DFT results

Task: estimate the r2SCAN meta-GGA result for IrAg2Zn8 (Immm).
Answer: field gradient Vzz (Ir) -5.98 ×10²¹ V/m², field gradient's asymmetry (Ir) 0.43, quadrupole coupling size (Ir) 118 MHz and highest NQR line (Ir) 60.8 MHz

Q: What does r2SCAN meta-GGA give for Rh6IrCu (P4/mmm)?
A: The field gradient Vzz (Ir) is -1.26 ×10²¹ V/m², the field gradient's asymmetry (Ir) is 0.00, the quadrupole coupling size (Ir) is 24.9 MHz and the highest NQR line (Ir) is 12.4 MHz.

Q: What does r2SCAN meta-GGA give for 197Au Mössbauer spectroscopy of Ca3Pd3Au (Cmcm, #63)?
A: The quadrupole splitting (Au) is 3.08 mm/s, the field gradient Vzz (Au) is 28.3 ×10²¹ V/m² and the field gradient's asymmetry (Au) is 0.41.

Task: estimate the r²SCAN+rVV10 with HSE06 band edges result for the point defect Mn_Cd in RbCdCl3 (Pnma, #62) (defect formation energy minimized over growth conditions).
Answer: formation energy with Fermi level at valence band top (charge 0) 0.04 eV

Task: estimate the r²SCAN with HSE06 band edges result for the point defect Sn_Sb in RbSbBrF3 (P-1, #2) (remark: further charges may be stable).
Answer: transition level above valence band (+1/-1) 1.69 eV and transition level below conduction band (+1/-1) 3.09 eV

Task: estimate the r²SCAN + spin-orbit coupling result for Hf2VPd9 (P4/mmm, #123).
Answer: magnetic anisotropy constant -0.039 MJ/m³ and magnetic anisotropy energy -0.045 meV per magnetic atom

Q: What does r2SCAN meta-GGA give for RbLiMoO4 (Cc, #9)?
A: The rms displacement along one axis at 298 K (Rb) is 0.155 Å, the rms displacement along one axis at 298 K (Li) is 0.137 Å, the rms displacement along one axis at 298 K (Mo) is 0.111 Å and the rms displacement along one axis at 298 K (O) is 0.160 Å.

Q: What does r²SCAN with HSE06 band edges give for vanadium replacing titanium in TiSn2O4 (P42/mbc, #135) (defect formation energy minimized over growth conditions)?
A: The formation energy with Fermi level at valence band top (charge +1) is -0.17 eV.

Q: What does r2SCAN meta-GGA give for Ca4Ce3NpN8 (R-3m, #166)?
A: The calculated band gap with spin-orbit coupling is 0.52 eV.

Task: estimate the r2SCAN meta-GGA result for Sr3CaGa (P42/mnm, #136).
Answer: quadrupole coupling size (Ga) 13.8 MHz and highest NQR line (Ga) 7.30 MHz

Task: estimate the r2SCAN meta-GGA result for Y4RuIn3 (P4/mmm).
Answer: magnetic moment 0.00 μB/atom

Task: estimate the r²SCAN+rVV10 result for Rb6OBr3 (R-3c).
Answer: formation energy -1.53 eV/atom